LDA gives CaRuO2Se (P4/mmm) (at 15 GPa) a volume of 13.9 Å³/atom.